Calculated properties

Task: estimate the r2SCAN result for Ge₃NiPd₄Sr₂ in No. 115.
Answer: plasma energy 3.56 eV, rms electron group velocity at E_F 4.14 ×10⁵ m/s, ρ_0λ product 17.4 ×10⁻¹⁶ Ω m², lowest free-carrier plasma energy 2.09 eV, maximum plasma energy ħω_p 4.10 eV and ρ × λ (best axis) 13.5 ×10⁻¹⁶ Ω m²

Task: estimate the r2SCAN result for Mg₂₄Y₅ in No. 217.
Answer: Fermi-level density of states 0.62 per eV per atom

Q: What does r2SCAN give for Ag₆Al₂Y in No. 123?
A: The unscreened plasma energy of the conduction electrons is 5.45 eV, the minimum principal-axis bare plasma energy ħω_p,min is 5.33 eV, the lowest plasmon frequency is 8.34 eV, the Q_LSP (−ε′/ε″) at 633 nm is 1.3, the total solar absorptance of an opaque surface is 26 % and the visible transmittance T_vis at a film thickness of 10 nm is 40 %.

Q: What does r2SCAN give for AmF₆Fr₂K in No. 225?
A: The Am local moment is 5.37 Bohr magnetons.